Q: What does r²SCAN give for Pd4Au4Bi (space group I4/mmm)?
A: The 11 component of the elastic stiffness tensor in Voigt notation is 208 GPa, the 12 component of the elastic stiffness tensor in Voigt notation is 104 GPa, the 13 component of the elastic stiffness tensor in Voigt notation is 135 GPa, the 33 component of the elastic stiffness tensor in Voigt notation is 174 GPa, the 44 component of the elastic stiffness tensor in Voigt notation is 33.1 GPa and the 66 component of the elastic stiffness tensor in Voigt notation is 14.5 GPa.

Task: estimate the r²SCAN+rVV10 result for trigonal calcium lanthanum nitride (CaLa2N) (space group P-3m1).
Answer: R(450 nm) 34 %, R(550 nm) 50 %, R(633 nm) 57 % and R(650 nm) 60 %